{"formula": "clean Cu(100)", "case": "surface Cu atom (bonded to 8 Cu, and to F of the adsorbate; 0.1 Å above the adsorbate-free surface's top heavy atom; one of 2 alike) beside adsorbed atomic F, adsorbed at an areal density of 0.99/nm²", "xc": "PBEsol ΔSCF on r2SCAN+rVV10 geometries", "remark": "its lab check passed, but had no case like this", "binding energy of the Cu 2p3/2 photoemission line (zero at the Fermi level, calibrated using one measured line) [eV]": 932.17, "XPS chemical shift of Cu 2p3/2 from the substrate component [eV]": -0.64}